Calculated properties

Compound & Symmetry & Case & Theory & Result \\
\hline
Zr4SSe6Te & #8 & - & r²SCAN+D3(BJ) & density 5.305 g/cm3; mean NN distance 2.670 angstrom; a-axis lattice constant 27.08 angstrom; lattice parameter b 3.703 angstrom; c 6.410 angstrom; β angle of the conventional unit cell 103.5 ° \\
CrCo & Pnma & at 20 GPa & PBEsol & cell volume per atom 9.9 Å^3/atom \\